formula, symmetry, case, theory, remark, result, experiment
epsilon-molybdic oxide, -, "two-dimensional (2D) nanosheet, 2 ML", r²SCAN+rVV10, -, average distance from each atom to its closest neighbor 1.755 Å; vertical distance between the top and bottom atoms 13.17 Å; mean layer spacing 6.931 Å, -
inverse spinel magnesium gallium oxide, "Imma, orthorhombic", "In_Ga center (4-fold site), 1/16 substitution", PBE, -, ΔE_sub 1.02 eV, -
Ti2HfCN2, "I4/mmm, tetragonal", -, PBE, -, density of states within about 0.4 eV of the Fermi energy 0.362 states/eV per atom, -
InAl2AsSb2, "I-4m2, tetragonal", "neutral Sb_Al center, 30-atom cell, μ_i = μ_i(pure element)", LDA, -, E_f 1.53 eV, -
Ru2NiAl3, Cmmm, -, LDA, -, density of states within about 0.4 eV of the Fermi energy 0.316 states/eV per atom, -
Co3Si2, "P-6m2, hexagonal", "(11-20) surface, 5.6 Å thick layer", LDA, doubtful, work function Φ 5.23 eV, -
TiIrSi2, -, "(100)-oriented film, about 8 Å thick, orientation given in the ordered crystal's axes, with platinum in place of the outermost iridium", r2SCAN, -, work function Φ 4.47 eV, -
cobalt monoaluminide, "P-6m2, hexagonal", -, MEAM (force field), -, atomic volume 13.1 Å3/atom, -
Ti2NbN3, "I4/mmm, tetragonal", "W_Nb center, 1/5 substitution", PBEsol, -, density of states within about 0.4 eV of the Fermi energy 0.430 states/eV per atom, -
Cr3S4, C2/m, -, PBEsol, not the ground state, formation enthalpy -0.70 eV per atom, "formation enthalpy -599.2 kJ/mol (brezinaite, 298.15 K)"
Bi2InSbS2Te4, "Pm, monoclinic", "two-dimensional (2D) nanosheet, 2 ML", r²SCAN+D4, doubtful, electron affinity χ 4.36 eV, -
AlBN2, Cm, -, PBEsol, -, atomic volume 9.0 Å3/atom, -